Simulation summary

Within r2SCAN, Rb2Np3RuO12 in R-3m is found to have a N(EF) with SOC of 0.11 per eV per atom.

Within r2SCAN, Sc4AsSe4 in No. 87 is found to have a ρλ along the worst axis of 30.6 ×10⁻¹⁶ Ω m².